DFT results

According to r2SCAN, Ir3TeBr7 [P3m1] has an ion-clamped dielectric constant (r²SCAN) of 6.42.